Calculated properties

## α-cristobalite SiO₂(101) surface with 2.4 OSi(CH3)3 and 2.4 OH groups per nm², O atom (in C5H10O2; bonded to C, and to Si of the surface) of reacted tBuCOOH (turned into C6H13O2 (with CH3 from the slab, on Si)), at a coverage of 0.61/nm²
HSE06 ΔSCF on r²SCAN+rVV10 geometries results
remark: its lab check passed, but had no case like this; one of several forms of this termination; other products may be lower
O 1s core-electron binding energy (CEBE) from the adsorbate-free substrate's vacuum level on a scale anchored to one measured line: 536.95 eV
binding energy offset of the oxygen 1s photoemission peak from the substrate's own peak: -0.28 eV